DFT results

Mo2Cu3O9 in #2 was studied in r2SCAN, where its D_calc equals 4.66 g/cm³, its energy above the convex hull of competing phases equals 4 meV per atom and its atomization energy per atom equals 4.97 eV/atom. Within PBEsol, W4CrSiB2 in I4/mcm is found to have a D_calc of 14.59 g/cm³ and a N(EF) of 0.67 per eV per atom. Within PBE, Ni2SrSi2 in #139 is found to have a D_calc of 5.15 g/cm³, an energy above the convex hull of competing phases of 5 meV per atom, an atomization energy per atom of 4.61 eV/atom and a N(EF) of 0.62 per eV per atom. Within r2SCAN, Cd3Pt2RhCa3 in #189 is found to have a D_calc of 8.07 g/cm³, an energy above the convex hull of competing phases of -5 meV per atom, an atomization energy per atom of 3.60 eV/atom and a N(EF) of 0.25 per eV per atom. CrInO3 in #161 was studied in r²SCAN+U, where its D_calc equals 6.48 g/cm³ and its energy above the convex hull of competing phases equals 43 meV per atom. Within rev-vdW-DF2, CuBiOI2 in #129 is found to have a D_calc of 7.10 g/cm³ and an energy above the convex hull of competing phases of 15 meV per atom. Within r2SCAN, Rh2MgO4 in #62 (no spin) is found to have a D_calc of 6.53 g/cm³ and an atomization energy per atom of 4.84 eV/atom. GaCu2Ho2Si in #156 was studied in r2SCAN, where its D_calc equals 8.32 g/cm³, its energy above the convex hull of competing phases equals 26 meV per atom and its N(EF) equals 0.43 per eV per atom.